First-principles data

Within optB88-vdW on rev-vdW-DF2 geometries, an ordered monolayer of the amine C10H6F17N (R-NH2 → RNH2*, R = 1H,1H,2H,2H-perfluorodecyl) on bare Ni(111) substrate (grafting density 3.21 molecules/nm², 1 per simulation cell) (remark: not checked against measurements; uncertain by about 0.2 μB) is found to have a ΔM_spin of the FM slab upon adsorption of -0.2 μB per molecule. An ordered monolayer of the phosphonic acid C18H39O3P (R-PO(OH)2 → RPO3H* + ½ H2, R = octadecyl) on bare Co(0001) substrate (grafting density 4.76 molecules/nm², 1 per simulation cell) was studied in rev-vdW-DF2 (remark: not checked against measurements; uncertain by about 0.2 μB), where its ΔM_spin of the FM slab upon adsorption equals 0.0 μB per molecule.